First-principles data

Formula  Case  Method  Remark  Vertical level above valence band of orthorhombic Hf0.5Zr0.5O2 (charge -1 to 0) [eV]  Reorganization energy in the final charge state, q = -1 → 0 [eV]  ΔQ = (Σ m<sub>i</sub> ΔR_i²)^½ between charge states 0 and -1 [amu^½ Å]
interstitial H near the orthorhombic Hf<sub>0.5</sub>Zr<sub>0.5</sub>O<sub>2</sub>(100)/amorphous SiO<sub>2</sub> interface  host a-SiO<sub>2</sub>, depth from interface 2: 2.8 Å, bonded neighbors: 1 O at q = +1, 1 Si and 1 Zr at q = -1  DFT-HSE06  one site in one model; a metastable level; its depth differs with its charge; this method missed its lab check; includes rebonding  0.08  2.26  4.9